DFT results

Task: estimate the PBEsol result for ScZrTaV in Pmm2.
Answer: electronic density of states near the Fermi level (within about 0.2 eV) 1.053 states/eV per atom and ⟨v_F⟩ 3.169 10⁵ m/s

Q: What does LDA give for Pb₂ZrTiO₆ in Pmm2 (remark: doubtful)?
A: The hole effective mass m_h* harmonically averaged over directions is 0.493 mₑ.

Task: estimate the HSE06@PBE result for KHAs₂O₆ in P2₁/c.
Answer: calculated minimum direct energy gap 4.585 eV

Task: estimate the MACE-MPA-0 (machine-learned potential) result for CdZrO₃ in R3c (-1.5% [11̄00] uniaxial strain).
Answer: mean atomic volume 13.5 Å³/atom

Task: estimate the r2SCAN result for HfSe₂ in P6₃/mmc (remark: doubtful).
Answer: electronic density of states near the Fermi level (within about 0.2 eV) 0.072 states/eV per atom

Task: estimate the SevenNet-0 (machine-learned potential) result for InGaSb₂ in C222 (strained +1.5% in shear between [010] and [100]).
Answer: ΔE vs. the undeformed cell -0.187 meV atom⁻¹ and shear component of the stress tensor 0.022 GPa

Q: What does CHGNet 0.3.0 (machine-learned potential) give for chalcopyrite ZnSiAs₂?
A: The mean atomic volume is 22.3 Å³/atom.

Task: estimate the LDA result for AlPO₄ in P2₁ ((010) plane strained biaxially by +3%).
Answer: ΔE vs. the undeformed cell 4.014 meV atom⁻¹ and average in-plane stress (tensile positive) 1.579 GPa